{"formula": "ZnS", "sg": "F-43m", "case": "in tension along [100], other stresses relaxed", "xc": "RPBE", "true tensile stress σ at ε = 30% [GPa]": 19.7}